{"formula": "MoTiNiAl₆", "sg": "P2", "case": "at 7.5 GPa", "xc": "DFT-PBE", "volume per atom [Å³/atom]": 14.5}